Task: estimate the r2SCAN result for RbKMg2Sb2 in P4mm, no. 99.
Answer: ΔE_f -0.73 eV per atom

Task: estimate the PET-OMat-S+D3(BJ) (machine-learned potential) result for In2GaAlP4 in P-4m2, no. 115.
Answer: ΔE_f -0.33 eV per atom

Q: What does LDA give for Sn2GeSiO8 in Imm2 (remark: doubtful: it includes the strain energy of another functional's geometry)?
A: The ΔE_f is -2.21 eV per atom.

Task: estimate the MS1 result for Ti3MoSi2 in Cmmm, no. 65 (remark: doubtful: it includes the strain energy of another functional's geometry).
Answer: ΔE_f -0.49 eV per atom

Q: What does PBEsol give for Sc2ZrGa in Pmm2?
A: The ΔE_f is -0.27 eV per atom.

Q: What does r2SCAN+D3(BJ) give for Ag5In in R32, no. 155?
A: The ΔE_f is -0.04 eV per atom.

Task: estimate the rVV10 result for Rb2Ca2H4ClF in I4/mmm, no. 139.
Answer: ΔE_f -1.32 eV per atom

Task: estimate the rev-vdW-DF2 result for LaYS2 in P4/mmm, no. 123.
Answer: ΔE_f -2.23 eV per atom

Task: estimate the rVV10 result for YMnSi in P4/nmm, no. 129.
Answer: ΔE_f -0.53 eV per atom

Task: estimate the MS1 result for LaNiO3 in R-3c, no. 167 (remark: doubtful: it includes the strain energy of another functional's geometry).
Answer: ΔE_f -2.37 eV per atom

Task: estimate the r2SCAN+rVV10 result for YCu4Zn2 in I4/mmm, no. 139.
Answer: ΔE_f -0.24 eV per atom

Task: estimate the PBEsol result for Sn3Si7 in I-4m2.
Answer: ΔE_f 0.12 eV per atom